Relaxed structures from a DFT study of Hf on Y's site next to a vacancy of O in Y2O3 (Ia-3)

They can include metastable forms and reference structures, such as a clean host or a free molecule. Learned potentials proposed many of the starting structures, and made any amorphous part.

A periodic cell (HfO95Y63, charge +1), relaxed in r2SCAN:
159
Lattice="0 -10.6089 -10.6089 10.6089 0 10.6089 -10.6089 -10.6089 0" pbc="T T T"
O -1.604 -11.881 -9.448
O -4.151 -14.324 -9.336
O -6.595 -17.092 -9.008
Y -7.998 -18.545 -7.98
Y -2.658 -13.264 -7.958
Y -0.343 -10.61 -7.957
Y -4.973 -15.918 -7.948
O -6.584 -14.754 -6.916
O -4.03 -11.767 -6.914
O 1.309 -9.448 -6.911
O -4.147 -17.5 -6.552
O -1.157 -12.219 -6.583
O -9 -17.189 -6.472
O -3.699 -14.638 -6.466
O -1.595 -9.335 -6.462
Y -5.306 -13.259 -5.649
Y -0.002 -7.954 -5.642
Y -2.646 -16.249 -5.301
Y -7.955 -15.569 -5.304
Y -2.652 -10.953 -5.306
Y 2.639 -10.291 -5.3
Y -0.003 -13.265 -4.966
Y -5.261 -18.552 -4.941
O 1.633 -11.896 -4.172
O -3.678 -19.931 -4.123
O -6.899 -17.191 -4.15
O -1.601 -14.637 -4.148
O -3.695 -9.335 -4.136
O -1.156 -17.517 -4.027
O -6.467 -14.303 -4.027
O -4.145 -12.216 -4.03
O 1.163 -9.015 -4.036
O -1.163 -6.915 -4.028
O 4.038 -9.446 -3.758
O -4.025 -17.071 -3.687
O -9.337 -14.751 -3.695
O 1.28 -14.756 -3.702
O -1.265 -11.771 -3.703
Y -0.338 -15.912 -2.652
Y -7.959 -13.262 -2.651
Y -2.646 -13.262 -2.659
Y -4.96 -10.61 -2.651
Y 0.343 -10.61 -2.651
Y 5.65 -10.604 -2.656
Y 2.652 -7.958 -2.66
Y -0.346 -5.305 -2.651
Y -2.642 -18.561 -2.639
Y -5.652 -15.912 -2.65
Y 2.657 -13.267 -2.649
Y -2.656 -7.957 -2.645
O -1.263 -20.055 -1.597
O 1.279 -17.072 -1.605
O -4.032 -14.749 -1.608
O -6.577 -11.767 -1.581
O 4.031 -11.763 -1.618
O -1.278 -9.464 -1.602
O 1.271 -6.473 -1.613
O -1.159 -14.306 -1.276
O -9.444 -12.209 -1.264
O 1.161 -12.22 -1.284
O 6.462 -9 -1.272
O 4.141 -6.917 -1.277
O -1.168 -3.697 -1.273
O -1.602 -17.184 -1.152
O 3.7 -14.64 -1.164
O -3.69 -11.89 -1.167
O 6.912 -11.88 -1.17
O 1.607 -9.335 -1.164
O -4.148 -9.009 -1.242
O -1.61 -6.585 -1.155
O -6.91 -14.634 -1.148
Y -5.286 -13.266 -0.355
Y -0.004 -18.564 -0.343
Y 5.308 -13.26 -0.345
Y -0.008 -7.962 -0.338
Y 2.651 -16.248 -0.007
Y -2.652 -15.571 -0.003
Y -7.96 -10.954 0.004
Y 2.654 -10.951 -0.001
Y -2.656 -10.281 -0.004
Y 7.955 -10.263 0.003
Y 2.65 -5.656 -0.003
Y -2.659 -4.974 0.003
Y 0.004 -13.259 0.338
Y 5.304 -7.957 0.347
Y -0.009 -2.655 0.342
Y -5.32 -7.972 0.37
O 1.604 -14.64 1.158
O -1.607 -11.886 1.153
O 3.694 -9.333 1.16
O -3.713 -6.627 1.168
O 6.912 -6.575 1.164
O 1.614 -4.026 1.159
O 1.16 -17.525 1.279
O -4.156 -14.306 1.271
O 4.146 -12.217 1.271
O -6.386 -12.143 1.327
O -6.853 -9.422 1.312
O -1.207 -9.003 1.283
O 9.455 -8.998 1.28
O 1.152 -6.916 1.275
O -1.284 -14.746 1.611
O 1.27 -11.763 1.605
O 6.58 -9.447 1.612
O 4.026 -6.459 1.614
O -1.278 -4.151 1.606
O 1.286 -1.161 1.606
O -4.117 -9.573 1.672
Y -2.655 -13.262 2.627
Hf -5.61 -10.675 2.597
Y 0.337 -5.313 2.649
Y 2.638 -2.658 2.644
Y 0.336 -15.9 2.657
Y 2.651 -13.255 2.652
Y -0.352 -10.609 2.653
Y 4.959 -10.607 2.653
Y -2.683 -7.979 2.694
Y 2.65 -7.959 2.655
Y 7.957 -7.954 2.655
Y 5.645 -5.304 2.651
O -4.112 -11.704 3.595
O 1.268 -9.451 3.7
O -1.289 -6.481 3.688
O 9.334 -6.457 3.702
O 4.026 -4.116 3.692
O 1.152 -14.3 4.03
O -1.201 -12.213 4.028
O 4.143 -8.998 4.033
O 6.462 -6.9 4.034
O 1.17 -3.684 4.02
O 3.756 -1.176 4.027
O 3.693 -11.882 4.146
O 1.602 -6.574 4.147
O -1.61 -9.339 4.155
O 6.904 -3.996 4.15
Y 5.295 -2.642 4.946
Y 0 -7.958 4.966
Y -2.671 -10.937 5.3
Y 2.652 -10.265 5.307
Y 7.954 -5.641 5.308
Y 2.652 -4.961 5.304
Y -0.008 -13.255 5.647
Y 5.306 -7.957 5.651
O 1.603 -11.882 6.469
O 3.699 -6.575 6.468
O 9 -4.025 6.464
O 6.461 -1.597 6.547
O 1.159 -8.999 6.592
O 4.152 -3.684 6.565
O -1.283 -11.75 6.906
O 4.031 -9.451 6.918
O 6.58 -6.465 6.918
Y 0.344 -10.609 7.959
Y 2.657 -7.955 7.957
Y 4.964 -5.306 7.957
Y 7.954 -2.651 7.952
O 6.58 -4.145 8.999
O 4.153 -6.927 9.351
O 1.639 -9.328 9.485

A periodic cell (HfO95Y63, net moment 1 μB), relaxed in r2SCAN:
159
Lattice="0 -10.6089 -10.6089 10.6089 0 10.6089 -10.6089 -10.6089 0" pbc="T T T"
O -1.606 -11.88 -9.446
O -4.159 -14.332 -9.33
O -6.589 -17.076 -9.067
Y -2.667 -13.271 -7.958
Y -0.333 -10.602 -7.955
Y -7.935 -18.499 -7.914
Y -4.999 -15.958 -7.913
O -6.581 -14.714 -6.931
O -4.03 -11.765 -6.915
O 1.321 -9.435 -6.906
O -4.074 -17.493 -6.553
O -1.155 -12.219 -6.585
O -9.094 -17.159 -6.459
O -3.701 -14.635 -6.456
O -1.599 -9.339 -6.465
Y -5.309 -13.258 -5.651
Y -0.006 -7.954 -5.639
Y -2.638 -16.251 -5.302
Y -7.924 -15.614 -5.333
Y -2.65 -10.955 -5.308
Y 2.666 -10.283 -5.315
Y -5.311 -18.531 -5.007
Y 0.003 -13.261 -4.966
O 1.64 -11.888 -4.177
O -3.664 -19.931 -4.108
O -6.922 -17.168 -4.066
O -1.592 -14.631 -4.146
O -3.694 -9.336 -4.139
O -1.15 -17.516 -4.025
O -6.459 -14.302 -4.029
O -4.141 -12.212 -4.03
O 1.162 -9.011 -4.032
O -1.17 -6.913 -4.024
O 4.038 -9.432 -3.754
O -4.03 -17.062 -3.698
O -9.333 -14.758 -3.7
O 1.283 -14.753 -3.7
O -1.262 -11.767 -3.704
Y -0.337 -15.912 -2.651
Y -7.96 -13.272 -2.658
Y -2.646 -13.263 -2.661
Y 2.663 -13.259 -2.655
Y -4.959 -10.612 -2.651
Y 0.35 -10.605 -2.657
Y 5.654 -10.588 -2.67
Y 2.654 -7.954 -2.654
Y -0.342 -5.302 -2.653
Y -2.655 -18.558 -2.65
Y -5.653 -15.918 -2.645
Y -2.656 -7.956 -2.644
O -1.262 -20.051 -1.593
O 1.279 -17.076 -1.614
O -4.027 -14.743 -1.604
O -6.577 -11.764 -1.581
O 4.034 -11.758 -1.622
O -1.277 -9.463 -1.608
O 1.266 -6.47 -1.6
O -1.157 -14.303 -1.279
O -9.443 -12.209 -1.262
O 1.165 -12.22 -1.29
O 6.462 -8.997 -1.266
O 4.141 -6.917 -1.252
O -1.17 -3.697 -1.273
O 3.701 -14.635 -1.171
O -3.688 -11.889 -1.169
O 6.913 -11.878 -1.172
O 1.6 -9.338 -1.155
O -4.145 -9.012 -1.248
O -1.614 -6.585 -1.153
O -1.597 -17.181 -1.149
O -6.911 -14.633 -1.144
Y 0.006 -18.559 -0.33
Y -5.291 -13.262 -0.348
Y 5.311 -13.261 -0.343
Y -0.01 -7.962 -0.336
Y 2.645 -16.246 -0.01
Y -2.652 -15.572 -0.006
Y 2.656 -10.95 -0.005
Y -7.953 -10.948 0.019
Y -2.651 -10.284 -0.005
Y 7.957 -10.262 0.001
Y 2.649 -5.656 0.001
Y -2.669 -4.978 0.012
Y 0.006 -13.258 0.333
Y -0.01 -2.655 0.342
Y -5.321 -7.972 0.362
Y 5.303 -7.958 0.352
O 1.604 -14.627 1.152
O -1.605 -11.889 1.151
O 3.692 -9.333 1.163
O -3.711 -6.637 1.171
O 6.911 -6.577 1.164
O 1.607 -4.029 1.157
O 1.163 -17.499 1.282
O -4.157 -14.312 1.271
O -6.409 -12.164 1.323
O 4.148 -12.21 1.267
O -6.83 -9.419 1.328
O -1.195 -9.013 1.279
O 9.453 -8.997 1.284
O 1.154 -6.92 1.279
O -1.286 -14.745 1.597
O 1.269 -11.756 1.597
O 6.579 -9.451 1.612
O 4.025 -6.461 1.622
O -1.281 -4.152 1.608
O 1.281 -1.163 1.609
O -4.1 -9.578 1.663
Y -2.65 -13.27 2.628
Hf -5.575 -10.671 2.601
Y 2.644 -2.655 2.641
Y 0.325 -15.902 2.655
Y 2.647 -13.252 2.652
Y -0.349 -10.613 2.654
Y 4.957 -10.608 2.654
Y -2.682 -7.989 2.702
Y 2.65 -7.961 2.657
Y 7.953 -7.956 2.657
Y 0.339 -5.314 2.651
Y 5.645 -5.307 2.652
O -4.103 -11.744 3.574
O 1.273 -9.455 3.701
O -1.266 -6.485 3.691
O 9.303 -6.454 3.694
O 4.025 -4.126 3.691
O 1.156 -14.289 4.023
O -1.2 -12.217 4.026
O 4.144 -8.997 4.035
O 6.453 -6.906 4.036
O 1.167 -3.69 4.022
O 3.747 -1.204 4.031
O 3.693 -11.87 4.145
O 1.609 -6.578 4.149
O 6.904 -4.006 4.149
O -1.594 -9.344 4.154
Y 5.292 -2.645 4.94
Y 0.003 -7.959 4.966
Y -2.697 -10.922 5.288
Y 2.652 -10.265 5.309
Y 7.95 -5.643 5.308
Y 2.652 -4.961 5.303
Y -0.002 -13.26 5.643
Y 5.304 -7.959 5.653
O 1.604 -11.882 6.47
O 3.696 -6.577 6.464
O 9 -4.027 6.462
O 6.456 -1.6 6.543
O 1.16 -9.003 6.593
O 4.153 -3.688 6.562
O -1.287 -11.748 6.903
O 4.033 -9.454 6.917
O 6.576 -6.467 6.919
Y 7.955 -2.646 7.947
Y 0.339 -10.611 7.962
Y 2.655 -7.957 7.958
Y 4.961 -5.306 7.957
O 6.579 -4.146 8.999
O 4.156 -6.931 9.333
O 1.642 -9.327 9.487

A periodic cell (HfO95Y63, charge +1), relaxed in HSEsol:
159
Lattice="0 -10.511 -10.511 10.511 0 10.511 -10.511 -10.511 0" pbc="T T T"
O -1.587 -11.77 -9.358
O -4.11 -14.193 -9.25
O -6.534 -16.936 -8.927
Y -7.924 -18.372 -7.907
Y -4.924 -15.771 -7.874
Y -2.633 -13.141 -7.885
Y -0.342 -10.512 -7.883
O -6.522 -14.615 -6.85
O -3.993 -11.661 -6.848
O 1.296 -9.359 -6.845
O -4.105 -17.335 -6.49
O -1.149 -12.105 -6.522
O -8.918 -17.03 -6.415
O -3.666 -14.503 -6.409
O -1.579 -9.25 -6.405
Y -5.256 -13.136 -5.599
Y -0.002 -7.881 -5.593
Y -2.621 -16.101 -5.252
Y -7.881 -15.423 -5.255
Y -2.627 -10.854 -5.257
Y 2.613 -10.195 -5.248
Y -5.212 -18.381 -4.894
Y -0.003 -13.143 -4.917
O -3.646 -19.749 -4.082
O -6.833 -17.032 -4.109
O -1.585 -14.502 -4.106
O 1.615 -11.785 -4.128
O -3.663 -9.25 -4.095
O -1.148 -17.353 -3.991
O -6.409 -14.173 -3.991
O -4.104 -12.101 -3.993
O 1.155 -8.934 -4
O -1.155 -6.849 -3.992
O -3.988 -16.916 -3.655
O -9.252 -14.612 -3.663
O 1.267 -14.618 -3.67
O -1.252 -11.665 -3.67
O 4.001 -9.356 -3.724
Y -2.617 -18.39 -2.614
Y -5.602 -15.765 -2.626
Y -0.338 -15.765 -2.627
Y -7.886 -13.14 -2.628
Y -2.622 -13.139 -2.634
Y 2.632 -13.144 -2.624
Y -4.912 -10.512 -2.627
Y 0.341 -10.512 -2.625
Y 5.6 -10.506 -2.632
Y -2.631 -7.884 -2.621
Y 2.628 -7.884 -2.635
Y -0.346 -5.256 -2.626
O -1.251 -19.867 -1.581
O 1.266 -16.917 -1.589
O -3.995 -14.61 -1.591
O -6.516 -11.661 -1.565
O 3.994 -11.657 -1.601
O -1.265 -9.374 -1.586
O 1.258 -6.416 -1.596
O -1.151 -14.175 -1.263
O -9.354 -12.095 -1.252
O 1.153 -12.105 -1.271
O 6.405 -8.919 -1.259
O 4.101 -6.851 -1.264
O -1.16 -3.664 -1.26
O 3.667 -14.506 -1.156
O -3.658 -11.779 -1.158
O 6.846 -11.769 -1.161
O 1.59 -9.25 -1.156
O -4.107 -8.927 -1.231
O -1.585 -17.024 -1.144
O -6.845 -14.5 -1.141
O -1.593 -6.523 -1.147
Y -5.238 -13.144 -0.354
Y -0.003 -18.393 -0.343
Y 5.259 -13.137 -0.344
Y -0.008 -7.889 -0.337
Y 2.627 -16.1 -0.008
Y -2.628 -15.425 -0.003
Y -7.887 -10.855 0.002
Y 2.63 -10.852 -0.001
Y -2.631 -10.184 -0.004
Y 7.882 -10.166 0.003
Y 2.625 -5.607 -0.003
Y -2.634 -4.926 0.003
Y 0.003 -13.137 0.337
Y 5.255 -7.883 0.347
Y -0.009 -2.631 0.341
Y -5.27 -7.898 0.367
O -1.591 -11.775 1.145
O 1.587 -14.506 1.15
O 3.662 -9.247 1.152
O -3.68 -6.564 1.16
O 6.846 -6.513 1.156
O 1.597 -3.99 1.151
O 1.152 -17.361 1.265
O -4.115 -14.175 1.259
O 4.105 -12.102 1.259
O -6.331 -12.031 1.313
O -6.79 -9.333 1.297
O -1.198 -8.922 1.27
O 9.365 -8.917 1.268
O 1.144 -6.85 1.262
O -1.271 -14.607 1.594
O 1.257 -11.658 1.589
O 6.519 -9.357 1.595
O 3.99 -6.402 1.597
O -1.265 -4.109 1.589
O 1.274 -1.153 1.59
O -4.078 -9.482 1.652
Y 0.335 -15.754 2.632
Y -2.63 -13.14 2.604
Y 2.626 -13.133 2.627
Hf -5.563 -10.573 2.576
Y -0.35 -10.51 2.628
Y 4.911 -10.509 2.629
Y 2.626 -7.886 2.63
Y 7.884 -7.88 2.631
Y 0.336 -5.264 2.625
Y 5.595 -5.256 2.627
Y 2.614 -2.635 2.619
Y -2.659 -7.906 2.669
O -4.074 -11.6 3.565
O 1.256 -9.361 3.667
O -1.276 -6.424 3.656
O 9.249 -6.401 3.669
O 3.99 -4.075 3.66
O 1.144 -14.17 3.994
O -1.192 -12.099 3.991
O 4.103 -8.916 3.997
O 6.406 -6.835 3.998
O 1.162 -3.652 3.984
O 3.721 -1.166 3.99
O 3.661 -11.771 4.105
O -1.593 -9.254 4.113
O 1.585 -6.512 4.106
O 6.839 -3.961 4.11
Y 0 -7.884 4.917
Y 5.246 -2.618 4.899
Y -2.646 -10.838 5.251
Y 2.628 -10.167 5.257
Y 7.881 -5.592 5.259
Y 2.628 -4.913 5.255
Y -0.008 -13.133 5.597
Y 5.257 -7.884 5.601
O 1.587 -11.772 6.412
O 3.666 -6.513 6.411
O 8.919 -3.989 6.407
O 1.151 -8.918 6.529
O 4.111 -3.652 6.504
O 6.404 -1.581 6.487
O -1.271 -11.644 6.84
O 3.995 -9.361 6.852
O 6.518 -6.408 6.852
Y 0.342 -10.511 7.885
Y 2.632 -7.881 7.883
Y 4.916 -5.257 7.884
Y 7.881 -2.627 7.879
O 6.518 -4.104 8.918
O 4.112 -6.861 9.265
O 1.621 -9.244 9.393

A periodic cell (HfO95Y63, net moment 1 μB), relaxed in HSEsol:
159
Lattice="0 -10.511 -10.511 10.511 0 10.511 -10.511 -10.511 0" pbc="T T T"
O -1.59 -11.77 -9.356
O -4.12 -14.202 -9.243
O -6.526 -16.922 -8.99
Y -2.644 -13.15 -7.885
Y -0.332 -10.504 -7.881
Y -7.857 -18.321 -7.838
Y -4.954 -15.817 -7.832
O -6.518 -14.566 -6.869
O -3.993 -11.659 -6.849
O 1.309 -9.344 -6.84
O -4.024 -17.336 -6.489
O -1.147 -12.104 -6.523
O -9.013 -17.003 -6.403
O -3.668 -14.503 -6.398
O -1.583 -9.254 -6.409
Y -5.26 -13.135 -5.602
Y -0.007 -7.881 -5.59
Y -2.611 -16.103 -5.252
Y -7.843 -15.472 -5.291
Y -2.625 -10.857 -5.26
Y 2.638 -10.186 -5.264
Y -5.263 -18.348 -4.954
Y 0.003 -13.138 -4.918
O -3.636 -19.746 -4.073
O -1.575 -14.496 -4.103
O 1.622 -11.778 -4.135
O -3.662 -9.25 -4.098
O -1.141 -17.353 -3.988
O -6.856 -17.01 -4.02
O -6.4 -14.173 -3.994
O -4.1 -12.097 -3.993
O 1.154 -8.93 -3.996
O -1.162 -6.847 -3.989
O -3.993 -16.905 -3.664
O -9.246 -14.622 -3.669
O 1.27 -14.615 -3.667
O -1.25 -11.661 -3.671
O 4 -9.341 -3.721
Y -2.63 -18.387 -2.626
Y -5.603 -15.769 -2.618
Y -0.336 -15.765 -2.625
Y -7.887 -13.151 -2.636
Y -2.622 -13.14 -2.636
Y 2.638 -13.137 -2.63
Y -4.911 -10.514 -2.627
Y 0.348 -10.508 -2.632
Y 5.602 -10.49 -2.646
Y -2.631 -7.883 -2.62
Y 2.629 -7.882 -2.627
Y -0.341 -5.254 -2.629
O -1.25 -19.864 -1.578
O 1.265 -16.922 -1.597
O -3.99 -14.603 -1.585
O -6.516 -11.658 -1.566
O 3.997 -11.652 -1.605
O -1.265 -9.373 -1.591
O 1.253 -6.414 -1.583
O -1.15 -14.173 -1.265
O -9.354 -12.096 -1.251
O 1.156 -12.105 -1.277
O 6.405 -8.915 -1.255
O -1.163 -3.665 -1.26
O 3.668 -14.501 -1.163
O -3.656 -11.778 -1.16
O 6.847 -11.767 -1.164
O -4.104 -8.93 -1.237
O 4.1 -6.851 -1.238
O -1.581 -17.022 -1.14
O -6.846 -14.499 -1.136
O 1.583 -9.253 -1.146
O -1.598 -6.523 -1.145
Y 0.006 -18.388 -0.329
Y -5.243 -13.139 -0.348
Y 5.262 -13.139 -0.341
Y -0.01 -7.889 -0.335
Y 2.621 -16.098 -0.011
Y -2.628 -15.425 -0.005
Y 2.632 -10.851 -0.005
Y -7.882 -10.85 0.015
Y -2.627 -10.186 -0.004
Y 7.884 -10.165 0.001
Y 2.624 -5.607 0.001
Y -2.646 -4.93 0.014
Y 0.005 -13.135 0.333
Y -0.011 -2.631 0.341
Y -5.271 -7.898 0.36
Y 5.254 -7.884 0.351
O 1.586 -14.494 1.144
O -1.59 -11.777 1.144
O 1.59 -3.993 1.149
O 3.66 -9.247 1.154
O -3.678 -6.574 1.164
O 6.845 -6.514 1.156
O 1.158 -17.339 1.27
O -4.117 -14.179 1.259
O -6.358 -12.051 1.308
O 4.106 -12.094 1.254
O -6.767 -9.332 1.309
O -1.185 -8.932 1.266
O 9.363 -8.916 1.27
O 1.146 -6.854 1.266
O -1.275 -14.605 1.583
O 1.256 -11.649 1.58
O -4.062 -9.484 1.646
O 6.518 -9.361 1.595
O 3.989 -6.403 1.605
O -1.268 -4.112 1.591
O 1.267 -1.155 1.591
Y 0.324 -15.755 2.63
Y -2.628 -13.144 2.604
Y 2.622 -13.128 2.627
Hf -5.534 -10.571 2.575
Y -0.348 -10.515 2.63
Y 4.909 -10.509 2.629
Y 2.626 -7.887 2.632
Y 7.88 -7.883 2.632
Y 0.338 -5.265 2.626
Y 5.595 -5.257 2.628
Y 2.618 -2.632 2.617
Y -2.654 -7.914 2.675
O -4.065 -11.629 3.553
O 1.261 -9.364 3.668
O -1.25 -6.428 3.658
O 9.219 -6.398 3.662
O 3.989 -4.086 3.659
O 1.15 -14.162 3.986
O -1.19 -12.103 3.99
O 4.104 -8.915 3.998
O 6.397 -6.84 3.999
O 1.159 -3.658 3.986
O 3.713 -1.195 3.993
O 3.66 -11.758 4.104
O -1.577 -9.259 4.113
O 1.594 -6.516 4.108
O 6.838 -3.968 4.108
Y 0.004 -7.886 4.918
Y 5.243 -2.62 4.894
Y -2.667 -10.825 5.243
Y 2.627 -10.168 5.259
Y 7.877 -5.593 5.259
Y 2.628 -4.913 5.254
Y 0.001 -13.141 5.592
Y 5.256 -7.885 5.603
O 1.588 -11.773 6.412
O 3.663 -6.515 6.407
O 8.919 -3.991 6.405
O 1.152 -8.922 6.53
O 4.112 -3.655 6.501
O 6.399 -1.584 6.485
O -1.273 -11.644 6.838
O 3.996 -9.363 6.851
O 6.515 -6.409 6.853
Y 0.339 -10.513 7.888
Y 2.631 -7.884 7.883
Y 4.913 -5.257 7.883
Y 7.881 -2.623 7.875
O 6.517 -4.106 8.918
O 4.114 -6.865 9.245
O 1.622 -9.243 9.393

A periodic cell (HfO95Y63, charge -1), relaxed in HSEsol:
159
Lattice="0 -10.511 -10.511 10.511 0 10.511 -10.511 -10.511 0" pbc="T T T"
O -1.613 -11.774 -9.36
O -4.123 -14.188 -9.242
O -6.536 -16.932 -8.946
Y -7.879 -18.399 -7.882
Y -4.935 -15.793 -7.855
Y -2.642 -13.147 -7.883
Y -0.356 -10.509 -7.885
O -3.995 -11.66 -6.86
O 1.288 -9.364 -6.858
O -6.524 -14.609 -6.849
O -4.071 -17.324 -6.47
O -1.152 -12.108 -6.527
O -8.965 -17.01 -6.423
O -3.669 -14.502 -6.401
O -1.584 -9.247 -6.406
Y -5.262 -13.137 -5.602
Y 0.003 -7.877 -5.595
Y -7.878 -15.444 -5.259
Y -2.627 -10.856 -5.262
Y 2.651 -10.186 -5.287
Y -2.618 -16.099 -5.24
Y -5.253 -18.343 -4.897
Y 0.006 -13.136 -4.915
O -3.659 -19.736 -4.082
O -1.557 -14.509 -4.123
O 1.626 -11.779 -4.132
O -3.659 -9.245 -4.104
O -1.146 -17.362 -3.982
O -6.84 -16.995 -4.042
O -6.407 -14.162 -3.991
O -4.101 -12.1 -4.032
O 1.156 -8.93 -4.002
O -1.156 -6.841 -3.995
O -9.254 -14.612 -3.668
O 1.274 -14.614 -3.656
O -1.243 -11.661 -3.695
O 4.002 -9.352 -3.706
O -3.984 -16.883 -3.631
Y -2.619 -13.149 -2.658
Y -2.63 -18.383 -2.618
Y -0.333 -15.766 -2.625
Y -5.601 -15.725 -2.58
Y -7.866 -13.145 -2.608
Y 2.634 -13.133 -2.628
Y -4.896 -10.509 -2.632
Y 0.333 -10.502 -2.626
Y 5.6 -10.496 -2.636
Y -2.622 -7.901 -2.603
Y 2.625 -7.879 -2.629
Y -0.345 -5.256 -2.628
O -1.258 -19.87 -1.584
O 1.267 -16.923 -1.594
O -3.977 -14.579 -1.58
O 4 -11.654 -1.597
O -6.506 -11.639 -1.576
O -1.265 -9.368 -1.597
O 1.25 -6.415 -1.588
O -1.136 -14.181 -1.277
O -9.365 -12.1 -1.255
O 1.163 -12.1 -1.274
O -3.581 -11.752 -1.297
O 6.402 -8.916 -1.254
O -1.164 -3.663 -1.262
O 3.664 -14.501 -1.151
O 6.846 -11.767 -1.155
O -4.117 -8.916 -1.228
O 4.099 -6.846 -1.243
O -1.581 -17.03 -1.146
O -6.86 -14.488 -1.126
O 1.59 -9.251 -1.148
O -1.6 -6.516 -1.144
Y -0.002 -18.39 -0.337
Y 5.257 -13.136 -0.342
Y -5.145 -13 -0.265
Y -0.033 -7.911 -0.333
Y 2.62 -16.104 -0.001
Y -2.631 -15.429 -0.002
Y -7.898 -10.871 0.012
Y 2.63 -10.852 -0.002
Y 7.876 -10.163 0.002
Y 2.624 -5.589 0.001
Y -2.642 -4.918 0.005
Y -2.751 -10.251 0.098
Y 0.009 -13.139 0.332
Y -0.018 -2.633 0.345
Y -5.259 -7.888 0.378
Y 5.249 -7.881 0.351
O -1.497 -11.76 1.129
O 1.598 -14.501 1.155
O -4.127 -14.271 1.249
O 3.661 -9.251 1.155
O -3.673 -6.52 1.168
O 6.849 -6.541 1.152
O 1.563 -3.998 1.159
O 1.142 -17.345 1.263
O -6.524 -12.136 1.284
O 4.111 -12.101 1.259
O -6.749 -9.366 1.272
O -1.192 -8.922 1.285
O 9.355 -8.917 1.264
O 1.138 -6.86 1.269
O -1.281 -14.588 1.57
O 1.286 -11.651 1.596
O 6.514 -9.365 1.598
O 3.983 -6.411 1.603
O -1.276 -4.112 1.593
O 1.217 -1.156 1.591
O -4.054 -9.294 1.727
Hf -5.408 -10.713 2.366
Y -2.728 -13.041 2.51
Y 0.316 -15.746 2.625
Y 2.626 -13.135 2.629
Y -0.338 -10.511 2.629
Y 4.908 -10.509 2.629
Y 2.622 -7.885 2.628
Y 7.877 -7.879 2.633
Y 0.336 -5.267 2.628
Y 5.586 -5.255 2.633
Y 2.584 -2.623 2.644
Y -2.632 -7.874 2.669
O -4.07 -11.579 3.676
O 1.267 -9.36 3.677
O -1.25 -6.399 3.687
O 9.231 -6.399 3.663
O 3.972 -4.092 3.672
O 1.147 -14.161 3.991
O -1.201 -12.08 3.983
O 4.109 -8.914 3.997
O 6.405 -6.841 4.002
O 1.133 -3.681 4.005
O 3.72 -1.202 3.984
O 3.661 -11.766 4.105
O -1.576 -9.239 4.127
O 1.598 -6.52 4.11
O 6.819 -3.95 4.095
Y 0.007 -7.882 4.926
Y 5.237 -2.607 4.904
Y 7.874 -5.573 5.248
Y -2.648 -10.828 5.252
Y 2.631 -10.167 5.263
Y 2.626 -4.915 5.26
Y -0.014 -13.128 5.582
Y 5.261 -7.879 5.605
O 1.584 -11.769 6.409
O 3.663 -6.515 6.416
O 8.916 -3.984 6.407
O 1.156 -8.918 6.534
O 4.11 -3.657 6.514
O 6.399 -1.583 6.514
O -1.27 -11.648 6.848
O 3.997 -9.353 6.844
O 6.517 -6.4 6.851
Y 0.343 -10.514 7.886
Y 2.639 -7.889 7.894
Y 4.913 -5.257 7.887
Y 7.879 -2.622 7.878
O 6.513 -4.1 8.92
O 4.107 -6.851 9.26
O 1.607 -9.243 9.39
